Calculated properties

- orthorhombic scandium nickel germanide (ScNiGe) (Pnma): DFT (PBEsol) heat of formation -0.88 eV/atom
- Ge3C (R-3m): DFT (PBEsol) density of electronic states g(E) within roughly 0.2 eV on either side of the Fermi level 0.129 states/eV per atom, Voigt–Reuss–Hill shear modulus 57.46 GPa, Hill Young's modulus E_H 142.9 GPa, C11 160.3 GPa, C12 50.27 GPa, C13 48.90 GPa
- rhombohedral rubidium gallium hydride (RbGaH) (R-3m): r2SCAN meta-GGA ρ 3.608 g/cm³, lattice constant a 4.800 Å, cell length c 21.62 Å, average nearest-neighbor distance at the 4-coordinate Rb site 2.872 Å
- tetragonal intermetallic ZnSc₂Hf (P4/mmm): DFT (PBEsol) lowest zone-centre optic mode frequency (negative when imaginary) 108.5 cm⁻¹, 300 K lattice-scattering resistivity in the basal plane 67.95 micro-ohm cm, phonon-limited electrical resistivity ρ_c at 300 K 124.8 micro-ohm cm, electron-phonon coupling constant λ 0.873, mean free path of electrons at 300 K 2.246 nm